Within harmonic transition-state theory on rev-vdW-DF2, CH3C(C)CH2(a) → CH3C(C)CH(a) + H(a) on the Si-terminated (10-12) face of TaSi2 (remark: this method missed its lab check on barriers; the surface itself rearranges) is found to have a base-10 logarithm of the forward reaction rate constant in s⁻¹ at 200 °C of 7.0, a base-10 logarithm of the forward reaction rate constant in s⁻¹ at 300 °C of 8.0 and a base-10 logarithm of the forward reaction rate constant in s⁻¹ at 400 °C of 8.7.
cobalt diantimonide [#58] (geometry optimized at the r²SCAN level, axis convention c < a < b) was studied in r2SCAN+SOC, where its ballistic conductance per unit area across the (001) plane equals 0.440 ×10¹⁵ S/m², its ballistic conductance per unit area across the (100) plane equals 0.178 ×10¹⁵ S/m², its ballistic conductance per unit area across the (010) plane equals 0.185 ×10¹⁵ S/m², its ballistic conductance per unit area across the (110) plane equals 0.184 ×10¹⁵ S/m², its ballistic conductance per unit area across the (101) plane equals 0.389 ×10¹⁵ S/m² and its ballistic conductance per unit area across the (011) plane equals 0.393 ×10¹⁵ S/m².
one additional C atom incorporated in an amorphous Ru50Ta50 matrix (in one cell, at the most stable site, with nearby atoms Ru 2.11, Ta 2.13, Ru 2.15, Ta 2.15, Ta 2.19, Ta 2.26 Å away, without zero-point energy) was studied in r2SCAN meta-GGA (remark: not checked against measurements; a learned potential made the glass), where its solution energy at the most stable site (per atom, from diamond) equals -0.78 eV.
Within HSE06 hybrid DFT, a single water molecule incorporated molecularly or as two hydroxyl groups in melt-quenched amorphous InGaZnO4 (270 K/ps) (at a site beside a void where it rests at charge 0 as two hydroxyls, with O bonded to Ga at 2.04 Å, In at 2.15 Å, In at 2.27 Å, and O bonded to Zn at 2.00 Å, In at 2.22 Å, In at 2.35 Å) (remark: a learned potential made the glass; not checked against measurements, and a related check on crystals missed; one site in one model) is found to have an energy change on splitting the molecule into two hydroxyl groups of -0.31 eV.
Interstitial F at the intrinsic stacking fault on (111) in iridium [#225] was studied in r2SCAN meta-GGA (remark: not checked against measurements), where its segregation energy for the most stable site in the planar fault, with negative values meaning binding equals -0.080 eV.
Within r2SCAN+rVV10, rock salt AlN (σij = 0 for all components) is found to have a volume per cation site of 16.41 Å^3.
The etch reaction Ru(s) + 3 Hhfac(g) → Ru(hfac)3(g) + 1.5 H2(g) of elemental Ru in bulk form [P63/mmc] was studied in RPBE//r2SCAN+rVV10 (remark: only r2SCAN+rVV10 has a lab check's verdict), where its energy of the overall reaction per atom removed equals 1.28 eV.
H-adatom-decorated Re_W in isolated 1L 2H-WSe2 was studied in r2SCAN+rVV10+SOC (remark: the same atoms are lower as another defect; such values missed their lab check), where its E(0/-1) - E_VBM equals 1.70 eV, its E_CBM - E(0/-1) equals -0.29 eV and its absolute (0/-1) transition level (vacuum level = 0) equals -3.38 eV.
Within rev-vdW-DF2, CHCHCHCHC* dissociation to CHCCHCHC* + H* at the (111) surface of nickel (remark: this method missed its lab check) is found to have an ETS − EIS, with the adsorbed reactant as initial state of 0.75 eV.
Within r2SCAN meta-GGA, an O atom (bonded to 2 In and 2 Zn; 2.77 Å from the defect) at interstitial H (charge -1; as H on metal; nearest metals In at 1.9 Å, In at 2.2 Å, In at 2.5 Å, In at 2.6 Å and Zn at 3.2 Å) in amorphous phase of In-Ga-Zn-O with 4:1:1 cation stoichiometry (remark: such values missed their lab check; a learned potential made the glass; usually not the lowest form at this charge; includes a lasting rearrangement of the glass; the sign means little, as η is near 1) is found to have a ¹⁷O QCC (C_Q) of 2.40 MHz and an asymmetry parameter η of the electric field gradient tensor of 0.90.
The reaction MoCl5 → MoCl4* + Cl* at a full inhibitor layer of acetylacetone (enol) (bound by Hacac + OH* → C5H7O2* + H2O; 3.1 per nm²) on non-crystalline Ta2O5 with 4.7 surface OH groups per square nanometer (in-plane cell area 1.27 nm², pressure of the gas 10 Pa) was studied in transition-state theory on HSE06-D3(BJ)//r2SCAN+rVV10 (remark: not checked against measurements; a product has no bond to the surface, and might desorb; a surface atom is drawn up, over an unknown barrier; from a constrained structure, not a true saddle; one patch of a glass that a learned potential made; other bonds change too; the slab has a lower form; with estimated vibrations), where its lg(k_rev/s⁻¹), T = 400 °C equals -3.0.
SiBr3_ads → SiBr2_ads + Br_ads on silicon-terminated tetragonal MoSi2(112) was studied in harmonic transition-state theory on r2SCAN+rVV10//rev-vdW-DF2 (remark: the same calculation in rev-vdW-DF2 missed its lab check on barriers; the saddle has no imaginary mode on a rigid slab; the saddle is mainly another motion than the bond's breaking), where its base-10 logarithm of the forward reaction rate constant in s⁻¹ at 200 °C equals 10.4, its base-10 logarithm of the forward reaction rate constant in s⁻¹ at 300 °C equals 10.7, its base-10 logarithm of the forward reaction rate constant in s⁻¹ at 400 °C equals 10.9 and its log10 of the reverse rate coefficient in s⁻¹ per surface site at 300 °C, for unit coverages of the reacting species equals 6.4.